First-principles data

At the PBEsol level, Ba4 Cd2 P1 Sb3 (space group Cm) shows a mean electron effective mass of 0.75 electron masses.